DFT results

1. monoclinic NbTe4 (niobium tetratelluride) (space group No. 15), Nb-site Cu (Cu_Nb), 1 in every 6 substituted: PBEsol lattice constant a 9.233 Å, lattice constant b 9.172 Å, lattice constant c 6.905 Å, mean distance from the doped site to its 8 nearest neighbours 3.014 Å, change in volume per atom 1.993 %